DFT results

## TaNbMo2 [Cmm2]
BEEF-vdW results
DOS within ~0.2 eV of E_F: 0.706 states/eV per atom
mean carrier speed at the Fermi energy: 5.738 10⁵ m/s

## (100)-oriented Au1 Ba1 Sc1 surface [P4/nmm], thickness t = 12.0 Å
r²SCAN results
DOS within ~0.2 eV of E_F: 1.347 states/eV per atom